Calculated properties

| Formula | Case | Theory | Remark | Result |
|---|---|---|---|---|
| Si–O bond cleavage in SiF3-OSiF3 (a cluster model of SiO2) by H3PO4 in aqueous solution | associative pathway, 3 additional explicit waters, etchant concentration 1 mol/L | PBE0-D3(BJ)/SMD//B3LYP-D4 | this method missed its lab check; the change with temperature is unreliable | lg(k/s⁻¹) per bond from Eyring theory at 80 °C and c(etchant) = 1 mol/L 5.8; lg(k/s⁻¹) per bond from Eyring theory at 160 °C and c(etchant) = 1 mol/L 5.0 |
| zinc-blende SiGe | chromium in an interstitial position, an ordered alloy, charge +1, spin 5/2, about Td symmetry, nucleus: Si with 4 Ge at 2.40 Å, 4.62 Å from the atom with the most spin, mean of 12 alike | r2SCAN on HSE06 geometries | the isotropic part lacks core polarization | A_iso(²⁹Si) -3.27 MHz; anisotropic ²⁹Si hyperfine constant b (A∥ = a + 2b) -0.19 MHz |